First-principles data

Crystal & Space group & Functional & Result \\
\hline
triclinic BaSr$_3$Bi$_4$O$_{12}$ & P1 & r2SCAN & stiffness matrix element C$_{45}$ -2.0 GPa; stiffness matrix element C$_{46}$ 4.3 GPa; stiffness matrix element C$_{56}$ -1.1 GPa \\
Tl3La2UTe6 & C2/m & r²SCAN+rVV10 & E$_{form}$ -1.16 eV per atom \\